compound & symmetry & method & result \\
\hline
ordered Ta0.5Nb0.5C & #166 & r2SCAN & E_f -0.67 eV per atom \\
CrCaSb & #189 & r2SCAN+rVV10 & G 37 GPa; elastic modulus (E) 91 GPa \\